| Formula | Symmetry | System | Method | Result |
|---|---|---|---|---|
| hexagonal ordered BaZnSi0.5Sn0.5 | P-6m2 | - | GGA-PBEsol | intrinsic resistivity at 300 K 62.1 μΩ·cm |
| yavapaiite-type BaHfP2O8 | - | - | HSE06+BSE | binding energy E_b of the lowest-energy direct exciton 1.333 eV; optical gap (lowest bright exciton) 5.671 eV; BSE refractive index at 589 nm 1.771 |
| monoclinic RuO4 | C2/c | P = 1.5 GPa | DD-PBE0 | calculated minimum direct band gap 5.134 eV |
| hexagonal ZrNi2Ag3 | P6/mmm | - | r²SCAN | wavenumber of the lowest-lying optical phonon at the Brillouin zone centre (negative if imaginary) -73.86 cm-1 |
| Zr2WSi6 | C222 | on the lattice of Ta2WSi6 | GGA-PBEsol | calculated band-gap energy 0.00 eV |
| trigonal HfPt2S4Se2 | P-3m1 | - | rVV10 | volume 21.6 Å³/atom |
| monoclinic TaNbVSi6 | P2 | - | r²SCAN | intrinsic resistivity at 300 K 36.2 μΩ·cm |
| Cu2AsTe | P-6m2 | - | AM05 | DOS within ~0.2 eV of E_F 0.472 states/eV per atom; average Fermi velocity 7.524 10⁵ m/s |
| triclinic NbOIBr | P1 | - | HSE06+D3(BJ) | volume 24.2 Å³/atom |
| monoclinic RaSnCl5F | Cm | - | GGA-PBEsol | volume 26.5 Å³/atom |
| In2AlGaS4 | P1 | - | r²SCAN | volume 25.3 Å³/atom |
| tetragonal Cr2Pd | P4/nmm | P = 2 GPa | HSE06 | volume 12.4 Å³/atom |